Computed values

| Compound | Space group | System | Theory | Theoretical minimum direct energy gap [eV] |
|---|---|---|---|---|
| CClGeO₂ | C2/m, No. 12 | on the lattice of PbCO2Cl | TPSSh | 3.417 |